Calculated properties

When TeSe5 (space group C2) is calculated with PBEsol (remark: doubtful: the gap is so narrow that the bands may be inverted), the conduction-band effective mass is 0.06 mₑ.
When arsenic on the silicon site in Ge4Si (space group C2/m) (25% As) is calculated with r²SCAN, the unit-cell edge length a is 13.27 Å, the lattice parameter b is 4.020 Å, the unit-cell parameter c is 9.793 Å, the mean dopant-site bond length (CN = 4) is 2.509 Å and the ΔV/V (per-atom volumes) is 2.186 %.
When palladium on the gold site in AuSrSi3 (space group I4mm) (under +0.75% of biaxial strain in the (001) plane (on the ordered crystal's own axes), 1 in 9) is calculated with r²SCAN, the substitution energy E_sub is -0.80 eV.
We ran PBEsol on the (010) facet of Ga3PSb2 (space group Imm2) (12.7 Å film) (remark: doubtful: it includes the strain energy of another functional's geometry) and found that its γ_surf is 0.56 J m⁻².
We ran PBEsol on magnesium on the indium site in Al2GaInSb4 (space group P1) (1 in 4) and found that its substitution energy E_sub is 0.09 eV.
We ran LDA on a nanosheet of CdI2-type magnesium iodide (2 layers) and found that its calculated electronic band gap is 3.50 eV.
We ran PET-OMAD-S (machine-learned potential) on the (11-20) facet of GePb3C3Sn (space group P3m1) (9.9 Å film) and found that its γ_surf is 0.87 J m⁻².
When ZrHfSr2O6 (space group C2/m) is calculated with HSE06, the calculated electronic band gap is 5.29 eV.
We ran PBE on a (100)-oriented film of magnesium metasilicate (about 12 Å thick (on the ordered crystal's own axes), with S for the outermost O) and found that its calculated electronic band gap is 2.55 eV.
When a nanosheet of GaIn3SeS3 is calculated with LDA, the formation energy from the elements is -0.58 eV per atom.
When a neutral vacant aluminum site (site 3 of 5) in Al5P2As3 (space group R3m) (70-atom cell) is calculated with PBE, the avg. 1NN radial relaxation around the defect (+ outward, − inward) is 0.038 Å and the largest displacement magnitude among host-lattice atoms is 0.177 Å.
When the (0001) surface of rhombohedral Bi (space group R-3m) (15.5 Å film) is calculated with r2SCAN+D3(BJ), the workfunction is 4.18 eV. When Bi (R-3m) is measured, the work function is 4.22 eV (relatively uncertain value, photoemission).